DFT results

Formula; Symmetry; Theory; Result; observed
CO2 (carbon dioxide); Cc; r2SCAN meta-GGA; "mass density 3.108 g/cm3; average nearest-neighbor distance ⟨dNN⟩ 1.382 angstrom; unit-cell parameter a 4.044 angstrom; lattice parameter b 6.935 angstrom; cell length c 6.710 angstrom; conventional unit-cell parameter β 91.54 deg"; CO2 (solid, Pa-3): density = 1.565 g/cm³ (193 K)
Nb3Ru6In2Ga; Immm; PET-OMAD-S (machine-learned potential); cell volume per atom 15.2 Å³/atom; -